{"formula": "ScGeTe3", "sg": "P21/m, no. 11", "xc": "r2SCAN+rVV10", "ρ_calc [g/cm^3]": 5.58, "E_hull (compound itself excluded from the hull) [meV atom⁻¹]": 71, "energy of cohesion [eV/atom]": 3.81, "total density of states (TDOS) at EF [per eV per atom]": 0.38}
{"formula": "Hf9Mo4B", "sg": "P63/mmc, no. 194", "xc": "r2SCAN", "ρ_calc [g/cm^3]": 12.41, "E_hull (compound itself excluded from the hull) [meV atom⁻¹]": -6, "energy of cohesion [eV/atom]": 6.33, "total density of states (TDOS) at EF [per eV per atom]": 0.57}
{"formula": "aluminium orthophosphate (AlPO4)", "sg": "I-4, no. 82", "xc": "r2SCAN+rVV10", "ρ_calc [g/cm^3]": 2.28, "E_hull (compound itself excluded from the hull) [meV atom⁻¹]": 21, "energy of cohesion [eV/atom]": 5.98, "observed": "AlPO4 (berlinite, P3121): density 2.64 g/cm³ (natural crystal)"}
{"formula": "B2 MnHg", "xc": "r2SCAN", "ρ_calc [g/cm^3]": 11.62, "E_hull (compound itself excluded from the hull) [meV atom⁻¹]": 41, "energy of cohesion [eV/atom]": 1.80, "total density of states (TDOS) at EF [per eV per atom]": 0.46}
{"formula": "Be15GaSi16As32", "sg": "I-4, no. 82", "xc": "r2SCANh", "ρ_calc [g/cm^3]": 4.17, "E_hull (compound itself excluded from the hull) [meV atom⁻¹]": 20}
{"formula": "ThCu4Al8", "sg": "I4/mmm, no. 139", "xc": "r2SCAN", "ρ_calc [g/cm^3]": 5.81, "E_hull (compound itself excluded from the hull) [meV atom⁻¹]": 14, "energy of cohesion [eV/atom]": 4.17, "total density of states (TDOS) at EF [per eV per atom]": 0.36}
{"formula": "TaNb2W2", "sg": "Cmcm, no. 63", "xc": "r2SCAN+rVV10", "ρ_calc [g/cm^3]": 14.43, "energy of cohesion [eV/atom]": 7.74, "total density of states (TDOS) at EF [per eV per atom]": 0.87}
{"formula": "Ca2Hg7", "sg": "P-3m1, no. 164", "xc": "r2SCAN", "ρ_calc [g/cm^3]": 11.18, "E_hull (compound itself excluded from the hull) [meV atom⁻¹]": 27, "energy of cohesion [eV/atom]": 1.18, "total density of states (TDOS) at EF [per eV per atom]": 0.30}